DFT results

Compound & Symmetry & System & Method & Remark & Result & observed \\
\hline
Nb3 Si8 Ti1 & Cm, no. 8 & - & vdW-DF & doubtful: it includes the strain energy of another functional's geometry & ΔE_f -0.24 eV atom⁻¹ & - \\
Mg6 Ni1 Pd4 Pt1 & I4/mmm, no. 139 & under uniaxial strain of +1.6% in the [001] direction, other dimensions fixed & MACE-MPA-0 (machine-learned potential) & doubtful: it relaxed to a cell whose proportions differ from the given one's by over 8% & strain energy 1.282 meV/atom; uniaxial stress (+ tensile, − compressive) 1.586 GPa & - \\
ordered MgHf0.5Ti0.5O3 & R3, no. 146 & uniaxial [0001] strain of -1.5% & r²SCAN-L & - & mean atomic volume 10.6 Å³ per atom & - \\
C1 Ca1 N2 & R-3m, no. 166 & - & PET-OMAD-S (machine-learned potential) & - & ΔE_f -0.96 eV atom⁻¹ & formation enthalpy = -350.6 kJ/mol (F5_1, 298 K) \\
Ga3AlInBi3Sb2 & P1 & - & PET-OMat-S (machine-learned potential) & - & ΔE_f -0.01 eV atom⁻¹ & - \\
SrH2PbO2BrCl & Cm & +3% uniaxial strain along [100] & DFT-PBEsol & - & mean atomic volume 18.4 Å³ per atom & - \\
HfTiCN & R3m & at 7.5 GPa & DFT-PBEsol & - & density of states within about 0.2 eV of the Fermi energy 0.288 states/eV per atom; mean Fermi speed 6.925 10⁵ m/s & - \\
ordered Cd0.75Hg0.25Se0.75Te0.25 & Cm, no. 8 & - & Stillinger-Weber (force field) & - & mean atomic volume 29.2 Å³ per atom & - \\
KAgZrF6 & P312 & at 5 GPa & r²SCAN+rVV10 & - & mean atomic volume 15.3 Å³ per atom & - \\
ordered SrPtSi1.5Ge1.5 & C2, no. 5 & - & SG4 & - & mean atomic volume 19.1 Å³ per atom & - \\
Fe1 Ir1 Si2 & P4/mmm, no. 123 & - & mBEEF & - & ΔE_f -0.32 eV atom⁻¹ & - \\
Mo2 Rh1 V1 & P4/mmm, no. 123 & - & OFR2 & - & density of states within about 0.2 eV of the Fermi energy 1.055 states/eV per atom; mean Fermi speed 3.001 10⁵ m/s & - \\
Au3 Cu2 Sn1 & C2/m, no. 12 & - & DFT-PBEsol & doubtful & cell length a 8.743 Å; cell length b 3.961 Å; cell length c 5.810 Å; lattice angle β of the conventional cell 105.6 degrees & - \\
Al1 B4 N5 & R3m, no. 160 & at 15 GPa & PET-OMAD-S (machine-learned potential) & - & mean atomic volume 6.5 Å³ per atom & - \\
Cu6 Ir1 Pt1 Rh4 & Cm, no. 8 & - & SOGGA & - & ΔE_f 0.09 eV atom⁻¹ & - \\
Mo1 Nb1 W10 & P-1, no. 2 & - & DFT-HSE06 & - & density of states within about 0.4 eV of the Fermi energy 0.324 states/eV per atom & - \\
ordered CsAgZn0.5Hg0.5Se2 & C222, no. 21 & - & AM05 & - & calculated E_gap 0.52 eV & - \\
Ag1 Hg2 In1 Se4 & I-42m, no. 121 & -1% isotropic strain within the (001) plane & PET-MAD-S 1.6 (machine-learned potential) & - & mean atomic volume 28.7 Å³ per atom & - \\
Nb1 Ni1 Si1 & P4/nmm, no. 129 & - & DFT-PBEsol & - & density of states within about 0.2 eV of the Fermi energy 0.802 states/eV per atom; Voigt–Reuss–Hill shear modulus 112.4 GPa; Hill Young's modulus E_H 287.8 GPa; elastic stiffness coefficient c11 321.0 GPa; elastic stiffness coefficient c12 169.8 GPa; elastic stiffness coefficient c13 152.6 GPa & - \\
Ca1 Ir1 Sn1 & P4/nmm, no. 129 & at 3 GPa & PET-OMAD-S (machine-learned potential) & without LO-TO splitting & maximum zone-center phonon frequency (no LO-TO splitting) 220 cm-1 & - \\
Al1 Ge2 In1 Sr1 & P3m1, no. 156 & - & DFT-PBEsol & - & lowest ω_opt(Γ) (< 0 if imaginary) 61.21 cm-1 & - \\
Al2AsSb & Pmn21 & - & DFT-PBEsol & - & hole effective mass m_h* harmonically averaged over directions 0.225 mₑ; Voigt–Reuss–Hill shear modulus 31.93 GPa; Hill Young's modulus E_H 81.61 GPa; Poisson's ratio (Voigt–Reuss–Hill average) 0.278; H_V (empirical estimate) 4.821 GPa & - \\
Mo1 N1 Zr1 & P4/nmm, no. 129 & - & DFT (LDA) & doubtful: it includes the strain energy of another functional's geometry & ΔE_f -1.42 eV atom⁻¹ & - \\
Cl2 O2 Pb2 Sr1 & C2/m, no. 12 & - & DFT (LDA) & doubtful: it includes the strain energy of another functional's geometry & ΔE_f -1.93 eV atom⁻¹ & - \\